Computed values

* film of NaCl (110) [Fm3̄m] on Zn₂SiO₄ (112̄0) [R3̄]: r²SCAN+rVV10 with HSE06 band edges valence band offset ΔEv (positive if lower in the substrate) -0.842 eV, conduction band offset ΔEc (positive if lower in the substrate) 0.992 eV
* film of Cu₂O (111) [Pn3̄m] on Ba₃As₂O₈ (0001) [R3̄m]: r²SCAN+rVV10 with HSE06 band edges valence band offset ΔEv (positive if lower in the substrate) 2.96 eV, conduction band offset ΔEc (positive if lower in the substrate) -1.36 eV
* film of LiF (100) [Fm3̄m] on Cu₃NbSe₄ (100) [P4̄3m]: r²SCAN+rVV10 with HSE06 band edges valence band offset ΔEv (positive if lower in the substrate) -4.56 eV, conduction band offset ΔEc (positive if lower in the substrate) 5.14 eV
* film of CsCl (100) [Pm3̄m] on CsPbBr₃ (010) [Pnma]: r²SCAN+rVV10 with HSE06 band edges valence band offset ΔEv (positive if lower in the substrate) -3.11 eV, conduction band offset ΔEc (positive if lower in the substrate) 1.82 eV